We ran PBEsol on lanthanum replacing gallium (La_Ga) in GaN (charge state q = 0) (remark: from a small supercell, whose images affect the defect strongly) and found that its distance between La and its 3 nearest N neighbours is 2.26 Å, its La–N bond-stretching stiffness for each of the 3 N atoms closest to La is 9.2 eV/Å², its 4th shortest La–N interatomic distance is 2.30 Å and its La–N stretching force constant for the 4th nearest N atom is 7.8 eV/Å².
When lanthanum replacing boron (La_B) in cubic BN [F-43m] (charge state q = 0) is calculated with r2SCAN, the distance between La and its 4 nearest N neighbours is 2.05 Å and the La–N bond-stretching stiffness for each of the 4 N atoms closest to La is 22.0 eV/Å².